{"compound": "the reaction SiBr2Cl2* → SiBrCl2* + Br* on Si-terminated ZrSi2(021) (axes c < a < b)", "method": "r2SCAN+rVV10//rev-vdW-DF2", "remark": "not checked against measurements", "ΔrE for separately adsorbed species [eV]": -1.94}
{"compound": "copper dialuminide", "space_group": "I4/mcm", "system": "substitutional-interstitial Mn-C pair (Mn on the Cu site), θ-type cell of 96 sites, r = 5.69 Å, zero common host neighbours, 4 Al around C", "method": "r²SCAN", "remark": "not checked against measurements; the functionals find different magnetic states; may not be converged with the k-mesh", "Eb (positive if bound) [eV]": -0.028}
{"compound": "BPSG with an atomic ratio B:P:Si = 3:2:14 (modeled as Si₂₈B₆P₄O₇₅)", "system": "reaction B-O + HBr → B-Br + H-O of one molecule with one B-O bond, at one 1.38 Å bond picked for a low transition state, with the attacked B bonded to 3 O, and the leaving O to 1 B and 1 Si at an angle of 127° to the bond, before the molecule comes", "method": "r2SCAN+rVV10", "remark": "the glass is a bond-switching model", "net Bader charge of the boron atom under attack [e]": 2.41, "Bader charge on the leaving O atom [e]": -1.63}
{"compound": "a rearranged form of α-cristobalite SiO2(101) with NH2, after adsorbing 2.5 HCl per nm²", "system": "1.63 nm² cell", "method": "rev-vdW-DF2//r2SCAN+rVV10", "remark": "the surface is metastable, as it has a lower form", "shift of the vacuum level from the unmodified surface, relative to the potential deep in the slab [eV]": 1.28}
{"compound": "anatase TiO₂ co-doped with 1 B and 1 Ta on Ti sites per 16 formula units", "system": "most stable of the configurations tested, unstressed, P1 space group", "method": "r2SCAN+rVV10", "remark": "not checked against measurements", "average Ti–ligand bond length [Å]": 1.943, "effective coordination number of Ti": 5.9, "average Ta–ligand bond length [Å]": 1.956, "effective coordination number of Ta": 5.6, "average B–ligand bond length [Å]": 1.379, "effective coordination number of B": 3}
{"compound": "2H-moly disulfide", "space_group": "P6₃/mmc", "system": "F incorporated on the S sublattice paired with O incorporated on the S sublattice, 2H polytype, at the measured lattice, charge 0, Cs symmetry, atom: the defect's F, with 3 Mo and 1 O as neighbours", "method": "r²SCAN", "largest principal self-force constant with all other atoms frozen [eV/Å²]": 11.7, "on-site force constant along the intermediate principal axis (all other atoms fixed) [eV/Å²]": 6.27, "smallest eigenvalue of the on-site force-constant matrix with all other atoms held fixed [eV/Å²]": 4.04}
{"compound": "a-InGaZnO₄ obtained at a quenching rate of 270 K ps⁻¹", "system": "O atom (bonded to 1 In, 2 Ga and 1 Zn; 2.93 Å from the defect) at interstitial H (charge +1; as a hydroxyl; nearest metals Ga at 2.4 Å, Zn at 2.5 Å, Ga at 3.2 Å, Ga at 3.3 Å and In at 3.4 Å)", "method": "r²SCAN", "remark": "such values missed their lab check; a learned potential made the glass", "¹⁷O quadrupolar coupling constant C_Q [MHz]": -1.65, "asymmetry parameter η of the electric field gradient tensor": 0.18}
{"compound": "reaction Ru(dmbd)(CO)3* + O* → Ru(CO)3* + CH3C(CH2)C(CH3)CH2O* on Ru(10-15)", "system": "dmbd: 2,3-dimethylbutadiene", "method": "rev-vdW-DF2", "remark": "the barrier may be far too high, as the path may not begin at the reactant's lowest pose", "Ru–C distance in the transition state, breaking bond [Å]": 2.60, "forming C-O bond distance at the TS [Å]": 1.88, "modulus of the imaginary harmonic frequency of the transition structure on a rigid slab [cm^-1]": 486, "q_ads(TS), net Bader charge [e]": -1.75, "zero-point energy correction to the forward activation energy [eV]": -0.04}
{"compound": "S-substituted monoclinic HfO₂(1̄11) (5.3 S/nm² on O sites, starting from the bare surface)", "system": "recoil ejection of HfS3 from the surface, 17.5 eV recoil along the outward surface normal applied to HfS₃ as a unit, bridging ligands included, 3 Hf-O and 5 S-Hf surface bonds, Hf 1.44 Å beneath the topmost atom, 1.31 nm² supercell, T = 0 K, single MD trajectory, fragment taken as the kicked atoms with any ligands carried along, less any that detached", "method": "r2SCAN molecular dynamics", "rise of the leaving fragment at t = 15.54 fs [Å]": 0.53, "rise of the leaving fragment at t = 34.06 fs [Å]": 1.07, "rise of the leaving fragment at t = 53.74 fs [Å]": 1.54, "rise of the leaving fragment at t = 77.72 fs [Å]": 2.01, "rise of the leaving fragment at t = 107.72 fs [Å]": 2.53, "rise of the leaving fragment at t = 137.72 fs [Å]": 3.02}
{"compound": "SiO₂ on polar GaN surfaces", "system": "Ga atom (bonded to 3 N at 1.87 to 1.89 Å; 3.2 Å from the defect's centre; 1.1 Å into the GaN from the interface at the Ga face (0001) of GaN) at an O vacancy with added H (charge +1; 0.9 Å into the amorphous SiO2 from the interface at the Ga face (0001) of GaN) in a stack", "method": "r2SCAN ΔSCF on HSE06 geometries", "remark": "atoms' shifts narrowly missed their lab check; one small model of the interface", "ΔBE (Ga 2p, same atom, with defect minus without) [eV]": 0.70}
{"compound": "clean (100) surface of silicon with p(2×2) ordering of buckled dimers", "system": "intact adsorbed SiH2(NEt2)2, surface coverage 0.42 nm⁻²", "method": "r2SCAN on r2SCAN+rVV10 geometries", "remark": "partly dissociated, with a bond stretched by over 18%; at best metastable, as a reacted form is lower", "vacuum-level shift upon adsorption (vs. the adsorbate-free surface) [eV]": -0.80}
{"compound": "gas-phase ligand exchange Nb((CH3)3CN)(N(CH3)2)3 + AlH(CH3)2 → NbH((CH3)3CN)(N(CH3)2)2 + Al(N(CH3)2)(CH3)2", "method": "ωB97X-D3(BJ)", "r_Nb–H (new bond in product 1) [Å]": 1.81, "first-product Mayer bond order for the newly created Nb–H bond": 0.94, "Hirshfeld stockholder charge on the first product's niobium atom [e]": 0.69, "new Al–N bond length in the second product [Å]": 1.78, "second-product Mayer bond order for the newly created Al–N bond": 1.14, "Hirshfeld partial charge q(Al) in the second product [e]": 0.57}
{"compound": "hydroxylated α-Al₂O₃(11̄02) surface with 4.1 terminal and 4.1 bridging OH groups per nm²", "system": "band of the O-H stretch of hydrogen-bonded OH bonded to three Al (4 modes per cell) at the reacting site before the step O-H* + HfCl4 → O-HfCl3* + HCl, cell area 1.2 nm²", "method": "r2SCAN+rVV10", "remark": "such values missed their lab check in r2SCAN+rVV10", "harmonic freq. (intensity-weighted avg.) [cm^-1]": 2860, "harmonic wavenumber after deuteration (H → D) [cm^-1]": 2090}
{"compound": "ZrO₂ (polar orthorhombic, No. 29) doped with Sc and W on 12.5% and 6.25% of the cation sites respectively", "system": "no applied stress, one quasirandom Zr₂₆Sc₄W₂O₆₄ supercell, single-domain homogeneous reversal by way of the T phase (P4_2/nmc)", "method": "r²SCAN", "remark": "not checked against measurements", "ferroelectric switching energy barrier [meV per formula unit]": 19.5, "ΔE(reversed − initial), same dopant site occupancy [meV per formula unit]": 0.6, "½ΔP on switching, c-axis component [μC/cm²]": 47.3}
{"compound": "gallium mononitride", "system": "Mg incorporated on the Ga sublattice paired with Mg incorporated on the Ga sublattice, charge -1, spin 1/2, about Cs symmetry, nucleus: Ga with 4 N at 1.92 to 1.97 Å, 4.53 Å from the atom with the most spin, mean of 2 alike", "method": "r2SCAN on HSE06 geometries", "⁶⁹Ga quadrupole coupling constant [MHz]": -8.45, "spin-up minus spin-down electron count in the atom's Voronoi cell [electrons]": 0.001}
{"compound": "sulfur on the oxygen site near the a-Al₂O₃/1L-MoS₂ interface", "system": "site in the amorphous Al₂O₃ film, 3.6 Å off interface 1, CN = 3 (Al)", "method": "r2SCAN+rVV10", "remark": "one site in one model; a metastable level in HSE06; includes a wider rearrangement of the stack; not converged with the cell's size; the same calculation in HSE06 missed its lab check", "thermodynamic charge transition level ε(+2/+1) relative to the valence band maximum of monolayer MoS₂ [eV]": 0.65}
{"compound": "β-Si₃N₄(101̄0) with 4.5 NH₂/nm² and 4.5 NH/nm²", "system": "gain peak (mostly the N-H stretch of NH bonded to two Si; the lower in wavenumber of 2 such) in the infrared difference spectrum (after less before, reacting groups only, field normal to the surface, 20 cm-1 line width) of the step N-H* + Hf(NMe2)4 → N-Hf(NMe2)3* + HNMe2, cell area 1.3 nm²", "method": "r2SCAN+rVV10", "remark": "not checked against measurements; the product may have lower forms", "gain in integrated IR intensity per cell, taken as that of one line of matching height [km/mol]": 15}
{"compound": "anatase TiO2", "space_group": "I41/amd", "system": "N on O's site, net spin 1 μB at charge +6 and 0 μB at charge +5, in a metastable form at charge +5", "method": "HISS + one-dimensional multiphonon theory with HSE06 coupling", "remark": "it has rearranged away from the named sites; one charge is never the lowest (negative U); an unsure charge correction; the host also self-traps holes; such values missed their lab check badly, and real capture can be far faster", "σp(T = 300 K) for direct multiphonon capture of a hole at a defect of charge +5 [cm²]": 7.1e-19}
{"compound": "niobium(III) nitride", "space_group": "P6̄m2", "system": "Au incorporated on the Nb sublattice", "method": "RPBE on r2SCAN geometries", "remark": "not checked against measurements", "Au impurity formation energy, referenced to bulk Au and bulk Nb [eV]": 5.19}
{"compound": "monolayer of Al₂S₂Se adopting the α-In₂Se₃ structure, layer sequence Se–Al–S–Al–S from top to bottom", "system": "polar form = fourfold metal below, reversed form = fourfold metal above, evaluated at the polar form's lattice", "method": "HSE06 on r2SCAN+rVV10 geometries", "remark": "not checked against measurements", "ΔE_tot w.r.t. the polar polymorph [meV per 5-atom cell]": 58.20, "electrostatic potential step ΔV (upper minus lower vacuum) [V]": 2.301}
{"compound": "ordered Ga₀.₇₅Al₀.₂₅P", "space_group": "P4̄3m", "system": "Ir incorporated on the Al sublattice, alloy with an ordered atomic arrangement", "method": "HSE06", "remark": "spin-orbit coupling matters here, and is left out; less sure for a partly filled d or f shell; a lower state may be missing; a charge may not be stable", "(+1/0) level relative to the valence band maximum [eV]": 1.02, "(+1/0) level's depth below the conduction band minimum [eV]": 1.27, "(0/−1) level relative to the valence band maximum [eV]": 1.07, "(0/−1) level's depth below the conduction band minimum [eV]": 1.22}
{"compound": "amorphous In-Ga-Zn oxide (In:Ga:Zn = 1:3:2)", "system": "O atom (bonded to 2 Ga and 1 Zn; 3.08 Å from the defect) at an O vacancy (charge 0; the missing O was bonded to 2 Ga and 1 Zn; nearest metals Ga at 1.7 Å, Ga at 1.7 Å, Zn at 2.8 Å, Ga at 3.2 Å and Ga at 3.3 Å)", "method": "r²SCAN", "remark": "not checked against measurements; a learned potential made the glass; with the core hole its sign may differ", "initial-state oxygen 1s core-electron binding energy minus its mean value in the film without defects [eV]": 0.49, "defect-induced initial-state shift in the O 1s binding energy of the same atom [eV]": 0.21}
{"compound": "amorphous gallium-zinc oxide (1:1 Ga:Zn)", "system": "Ga atom (bonded to 4 O at 1.81 to 1.90 Å) (the highest in coupling of 3 such), defect-free, melt-quenched sample 3", "method": "r2SCAN with semicore states", "remark": "such values missed their lab check; a learned potential made the glass", "⁷¹Ga quadrupolar coupling constant C_Q [MHz]": 25.3}
{"compound": "pristine Rh(111) slab", "system": "band of the symmetric Rh-Si stretch of SiH bonded to three Rh (one mode per cell) at the reacting site before the step SiH3* → SiH2* + H* (earlier: SiH4 dissociates at its bond to H), cell area 1.0 nm²", "method": "rev-vdW-DF2", "remark": "two H had left the Si atom beforehand, which the equation doesn't show", "average length of the stretching bonds [Å]": 2.297}